{"formula": "NbV2Pd5Ni4", "sg": "Pmmn, orthorhombic", "xc": "DFT (PBE)", "magnetic moment per atom [μ_B/atom]": 0.0}
{"formula": "In4Se3S", "sg": "P3m1, trigonal", "case": "(0001)-plane biaxial strain: +1.5%", "xc": "PBE+D3(BJ)", "calculated energy gap [eV]": 0.2}
{"formula": "Bi-IV", "case": "(100)-plane biaxial strain: -1.5%", "xc": "DFT (PBEsol)", "longest center-to-vertex distance in the Bi coordination polyhedron [angstrom]": 3.729, "strain component in the direction normal to (100) [%]": 1.900}
{"formula": "NbCrC", "sg": "P3m1, trigonal", "xc": "DFT (PBEsol)", "bulk elastic modulus [GPa]": 239}
{"formula": "Zn2SSe", "sg": "P3m1, trigonal", "xc": "DFT (PBEsol)", "average volume per atom [Å^3/atom]": 21}
{"formula": "YSc4InN6", "sg": "Cm, monoclinic", "case": "-4.5% strain applied along the [010] axis", "xc": "PET-OMAD-S+D3(BJ) (machine-learned potential)", "average volume per atom [Å^3/atom]": 11}
{"formula": "PtPdAu2", "sg": "P2/m", "xc": "DFT (PBE)", "lattice constant a [angstrom]": 4.958, "unit-cell parameter b [angstrom]": 2.866, "lattice parameter c [angstrom]": 4.964, "density [g/cm3]": 17.38, "mean NN distance [angstrom]": 2.860, "lattice angle β of the conventional cell [°]": 109.6}
{"formula": "VNbC2", "sg": "P-6m2, hexagonal", "xc": "DFT (PBE)", "magnetic moment per atom [μ_B/atom]": 0.2}